Simulation summary

| compound | space group | functional | remark | magnetic moment [μ_B/atom] |
|---|---|---|---|---|
| LiAu3Bi3 | P63/m, No. 176 | r2SCAN meta-GGA | - | 0.0 |
| BeCN2 | P42/mmc, No. 131 | DFT (PBE) | - | 0.0 |
| Cs2SnF6 | Fm-3m | DFT (PBE) | - | 0.0 |
| CsInTe2 | C2/c, No. 15 | r2SCAN meta-GGA | - | 0.0 |
| SrNbO3 | Fd-3m, No. 227 | r2SCAN meta-GGA | - | 0.1 |
| Ga(NO2)(NO3)4 | C2, No. 5 | r2SCAN+rVV10 | - | 0.0 |
| TaVNi2B6 | Amm2, No. 38 | r2SCAN meta-GGA | - | 0.0 |
| FeZrBr6 | C2/c, No. 15 | r2SCAN+U | the magnetic order is undecided | 0.0 |
| Hg2MnTeO6 | R-3, No. 148 | HSE06 hybrid DFT | - | 0.0 |
| Li2S | P4/nmm, No. 129 | r2SCAN meta-GGA | - | 0.0 |
| Sr3PtN2 | Pnma, No. 62 | r2SCAN meta-GGA | - | 0.0 |
| RhAgCd2H2 | P4/mmm, No. 123 | r2SCAN meta-GGA | - | 0.0 |